DFT results

At the GFN1-xTB (tight binding) level, AlB4N5 (R3m, no. 160) (-2% biaxial strain in the (10-10) plane) (remark: doubtful) shows a CBM effective mass of 2.19 m_e.